## zinc-blende aluminum nitride
DFT (PBEsol) results
ε<sub>∞</sub> (isotropic average): 4.637
long-wavelength refractive index n<sub>∞</sub> averaged over polarisation directions: 2.153
optical birefringence (extraordinary minus ordinary): 0.000
observed: electronic permittivity 4.2 (zinc blende); AlN (wurtzite, P63mc): refractive index 2.25 (at 400 nm)

## Ga2Al2PAs3 (P-4m2), +1% biaxial strain in the (001) plane
r²SCAN+D3(BJ)-ATM results
ε<sub>∞</sub> (isotropic average): 9.445
long-wavelength refractive index n<sub>∞</sub> averaged over polarisation directions: 3.073

## H4NF (P63mc)
DFT (PBEsol) results
ε<sub>∞</sub> (isotropic average): 1.781
long-wavelength refractive index n<sub>∞</sub> averaged over polarisation directions: 1.335
optical birefringence (extraordinary minus ordinary): 0.001
observed: refractive index 1.315 (solid, at 589 nm, hexagonal)

## wurtzite CdTe (P63mc), -1% biaxial strain in the (0001) plane
DFT (PBE) results
remark: doubtful
ε<sub>∞</sub> (isotropic average): 9.031
long-wavelength refractive index n<sub>∞</sub> averaged over polarisation directions: 3.005
observed: unstrained CdTe (F-43m): refractive index 2.6 (approximate); unstrained CdTe (zincblende, F-43m): electronic permittivity 7.1 (300 K)